First-principles data

We ran vdW-DF2 on NaCl-type TbN and found that its aggregate shear modulus is 111 GPa, its isotropic modulus of elasticity E is 266 GPa, its aggregate Poisson's ratio is 0.198, its second-order elastic constant C11 is 289 GPa, its second-order elastic constant C12 is 75.9 GPa and its second-order elastic constant C13 is 75.9 GPa.
When mullite-type BiMn2O5 is calculated with vdW-DF2, the aggregate shear modulus is 64.2 GPa, the isotropic modulus of elasticity E is 164 GPa, the aggregate Poisson's ratio is 0.281, the second-order elastic constant C11 is 147 GPa, the second-order elastic constant C12 is 94.5 GPa and the second-order elastic constant C13 is 71.7 GPa.